Computed values

We ran B2GP-PLYP-D3(BJ)//ωB97X-D3(BJ) on the gas-phase dissociative electron attachment e⁻ + RuEt(CO)2 → Ru(CO)2⁻ + C2H5 (remark: not checked against measurements) and found that its thermodynamic threshold (T = 0 K) is 1.01 eV.
When C2F5⁻ production from C4F10 by gas-phase dissociative attachment (neutral fragment C2F5) (parent molecule: decafluorobutane) is calculated with PBE0-D3(BJ)//ωB97X-D3(BJ) (remark: not checked against measurements), the thermodynamic threshold (T = 0 K) is 1.80 eV.
We ran CCSD(T)//ωB97X-D3(BJ) on the gas-phase dissociative electron attachment e⁻ + NbO(OMe)2 → Nb(OMe)2⁻ + O (remark: not checked against measurements; some of this molecule's thresholds have a large triples correction) and found that its thermodynamic threshold (T = 0 K) is 6.76 eV.
When WOBr⁺ formation from gas-phase WOBr2 (e⁻ + WOBr2 → WOBr⁺ + Br + 2e⁻) is calculated with CCSD(T)//ωB97X-D3(BJ) (remark: not checked against measurements; some of this molecule's thresholds have a large triples correction; a ground state's spin is unsure), the thermodynamic threshold (T = 0 K) is 12.37 eV.
We ran ωB97M-V//ωB97X-D3(BJ) on dissociative electron capture by gaseous RuBr3 to give RuBr2 + Br⁻ (remark: not checked against measurements) and found that its thermodynamic threshold (T = 0 K) is -1.46 eV.
When the gas-phase dissociative ionization e⁻ + IrMeF → IrF + CH3⁺ + 2 e⁻ is calculated with PBE0-D3(BJ)//ωB97X-D3(BJ) (remark: not checked against measurements; includes a large, rough spin-orbit shift; a ground state's spin is unsure), the thermodynamic threshold (T = 0 K) is 12.85 eV.
We ran PBE0-D3(BJ)//ωB97X-D3(BJ) on electron-attachment-induced CO loss from gas-phase Co(SiCl3)(CO)3 giving Co(SiCl3)(CO)2⁻ (remark: not checked against measurements; the double hybrid and the other functionals disagree) and found that its thermodynamic threshold (T = 0 K) is -1.27 eV.
We ran B2GP-PLYP-D3(BJ)//ωB97X-D3(BJ) on the gas-phase dissociative ionization e⁻ + SiCl → Si⁺ + Cl + 2 e⁻ (remark: not checked against measurements) and found that its thermodynamic threshold (T = 0 K) is 12.33 eV.
We ran B2GP-PLYP-D3(BJ)//ωB97X-D3(BJ) on the gas-phase dissociative ionization e⁻ + SiMe3(O2CH) → SiMe2(O2CH) + CH3⁺ + 2 e⁻ (remark: not checked against measurements) and found that its thermodynamic threshold (T = 0 K) is 13.69 eV.
When dissociative electron capture by gaseous AsF3 to give AsF2 + F⁻ is calculated with r2SCAN-D4//ωB97X-D3(BJ) (remark: not checked against measurements), the thermodynamic threshold (T = 0 K) is 1.67 eV.
When the gas-phase dissociative electron attachment e⁻ + InMe2(OiPr) → InMe2⁻ + OiPr is calculated with PBE0-D3(BJ)//ωB97X-D3(BJ) (remark: not checked against measurements), the thermodynamic threshold (T = 0 K) is 2.11 eV.
We ran r2SCAN-D4//ωB97X-D3(BJ) on the gas-phase dissociative electron attachment e⁻ + MoCpBr → MoBr + Cp⁻ (remark: not checked against measurements) and found that its thermodynamic threshold (T = 0 K) is 1.86 eV.
When the gas-phase dissociative ionization e⁻ + GeMe(vinyl) → Ge(vinyl) + CH3⁺ + 2 e⁻ is calculated with PBE0-D3(BJ)//ωB97X-D3(BJ) (remark: not checked against measurements), the thermodynamic threshold (T = 0 K) is 12.70 eV.
We ran B2GP-PLYP-D3(BJ)//ωB97X-D3(BJ) on the gas-phase dissociative ionization e⁻ + Ga(NEtMe)3 → Ga(NEtMe)2 + NEtMe⁺ (rearranged) + 2 e⁻ (remark: not checked against measurements) and found that its thermodynamic threshold (T = 0 K) is 8.36 eV.
We ran ωB97M-V//ωB97X-D3(BJ) on the gas-phase dissociative ionization e⁻ + Si(CH2Ph)Cl3 → Si(CH2Ph)Cl2 + Cl⁺ + 2 e⁻ (remark: not checked against measurements) and found that its thermodynamic threshold (T = 0 K) is 17.85 eV.
When the gas-phase dissociative electron attachment e⁻ + Ru(acac)(CO)2 → Ru(CO)2 + acac⁻ (acac: acetylacetonato) is calculated with r2SCAN-D4//ωB97X-D3(BJ) (remark: not checked against measurements), the thermodynamic threshold (T = 0 K) is 1.73 eV.
We ran CCSD(T)//ωB97X-D3(BJ) on the gas-phase dissociative ionization e⁻ + HfCl3Br → HfCl3⁺ + Br + 2 e⁻ (remark: not checked against measurements) and found that its thermodynamic threshold (T = 0 K) is 12.31 eV.
When the gas-phase dissociative electron attachment e⁻ + Al(vinyl)Cl → Al(vinyl) + Cl⁻ is calculated with CCSD(T)//ωB97X-D3(BJ) (remark: not checked against measurements), the thermodynamic threshold (T = 0 K) is -0.01 eV.
When the gas-phase dissociative electron attachment e⁻ + Ag(PH3) → Ag⁻ + PH3 is calculated with ωB97M-V//ωB97X-D3(BJ) (remark: not checked against measurements), the thermodynamic threshold (T = 0 K) is -0.92 eV.
We ran r2SCAN-D4//ωB97X-D3(BJ) on the gas-phase dissociative electron attachment e⁻ + GaH3(SMe2) → GaH2(SMe2)⁻ (as loosely held pieces) + H (remark: not checked against measurements) and found that its thermodynamic threshold (T = 0 K) is 2.72 eV.
When non-resonant production of the fragment ion pair Ir⁻ + NH3⁺ by electron impact on gaseous Ir(NH3) is calculated with B2GP-PLYP-D3(BJ)//ωB97X-D3(BJ) (remark: not checked against measurements; spin-contaminated), the thermodynamic threshold (T = 0 K) is 9.54 eV.
When the gas-phase dissociative ionization e⁻ + InBr3(NHMe2) → InBr3 + HNMe2⁺ + 2 e⁻ is calculated with PBE0-D3(BJ)//ωB97X-D3(BJ) (remark: not checked against measurements), the thermodynamic threshold (T = 0 K) is 9.44 eV.
We ran PBE0-D3(BJ)//ωB97X-D3(BJ) on the reaction RuCl(OH)(g) + e⁻ → Ru(OH)⁻(g) + Cl(g) (remark: not checked against measurements; a ground state's spin is unsure) and found that its thermodynamic threshold (T = 0 K) is 3.35 eV.
We ran ωB97M-V//ωB97X-D3(BJ) on the gas-phase dissociative ionization e⁻ + GaHEt2 → GaHEt + C2H5⁺ + 2 e⁻ (remark: not checked against measurements) and found that its thermodynamic threshold (T = 0 K) is 10.97 eV.
We ran B2GP-PLYP-D3(BJ)//ωB97X-D3(BJ) on the gas-phase dissociative ionization e⁻ + InMe(OtBu) → InMe + OtBu⁺ (rearranged) + 2 e⁻ (remark: not checked against measurements) and found that its thermodynamic threshold (T = 0 K) is 7.82 eV.
We ran B2GP-PLYP-D3(BJ)//ωB97X-D3(BJ) on the gas-phase dissociative ionization e⁻ + InMe(iPr) → In(iPr) + CH3⁺ + 2 e⁻ (remark: not checked against measurements) and found that its thermodynamic threshold (T = 0 K) is 10.82 eV.
When the gas-phase ion-pair formation e⁻ + SiH3(NEtMe) → SiH2(NEtMe)⁺ + H⁻ + e⁻ is calculated with PBE0-D3(BJ)//ωB97X-D3(BJ) (remark: not checked against measurements), the thermodynamic threshold (T = 0 K) is 9.27 eV.
We ran PBE0-D3(BJ)//ωB97X-D3(BJ) on the gas-phase ion-pair formation e⁻ + BMe2(SiCl3) → BMe(SiCl3)⁺ + CH3⁻ + e⁻ (remark: not checked against measurements) and found that its thermodynamic threshold (T = 0 K) is 11.39 eV.
When dissociative electron capture by gaseous RuI4 to give RuI3 + I⁻ is calculated with ωB97M-V//ωB97X-D3(BJ) (remark: not checked against measurements; the double hybrid and the other functionals disagree), the thermodynamic threshold (T = 0 K) is -1.44 eV.
When the gas-phase ion-pair formation e⁻ + SiCl3(NCO) → SiCl2(NCO)⁺ + Cl⁻ + e⁻ is calculated with CCSD(T)//ωB97X-D3(BJ) (remark: not checked against measurements), the thermodynamic threshold (T = 0 K) is 8.87 eV.
When the gas-phase dissociative ionization e⁻ + GeMe(NH2) → GeMe + NH2⁺ + 2 e⁻ is calculated with ωB97M-V//ωB97X-D3(BJ) (remark: not checked against measurements), the thermodynamic threshold (T = 0 K) is 14.87 eV.
When the gas-phase dissociative ionization e⁻ + WOBr → WO⁺ + Br + 2 e⁻ is calculated with B2GP-PLYP-D3(BJ)//ωB97X-D3(BJ) (remark: not checked against measurements), the thermodynamic threshold (T = 0 K) is 11.76 eV.